First-principles data

Q: What does HSE06 give for WSe2O (P4/mmm) (remark: doubtful: the cell and its end members may not have kept one structure)?
A: The excess enthalpy over a mechanical mixture of Pm-3m WO3 and Pm-3m WSe3 is -15.38 meV per atom.